Sc3As2S [P-3m1, no. 164] / r2SCAN (remark: without LO-TO splitting) / highest zone-center phonon frequency 295 cm⁻¹
BaSiSe3 [C2/m] / r2SCAN / mean electron effective mass 0.73 electron masses
WH [P6_3/mmc, no. 194], (0001) biaxial strain, ε = -1.5% / PBEsol / volume 8.6 Å³ per atom
Ti2Ru [I4/mmm] / optB88-vdW / density of states within about 0.2 eV of the Fermi level 0.993 states/eV per atom / mean Fermi velocity 3.116 10⁵ m/s
HfSi [Cmcm, no. 63] / HSE06 (remark: doubtful: it includes the strain energy of another functional's geometry) / formation energy -0.87 eV per atom [observed: HfSi (Pnma): formation enthalpy = -0.737 eV/atom (298 K)]
HgSn4S5 [R-3m], on the lattice of PbSn4S5 / HSE06 (remark: doubtful) / calculated smallest direct gap 0.352 eV
PdFe [Fddd, no. 70] / LDA / density of states within about 0.4 eV of the Fermi level 1.104 states/eV per atom / spin polarisation near the Fermi level -69.41 % / largest spin moment on one atom 2.835 μB [observed: PdFe (CuAuI type, P4/mmm): ordered moment = 2.85 μB (for Fe)]
Al2Mn5 [C2/m, no. 12], at 6 GPa / r2SCAN+rVV10 / density of states within about 0.2 eV of the Fermi level 0.818 states/eV per atom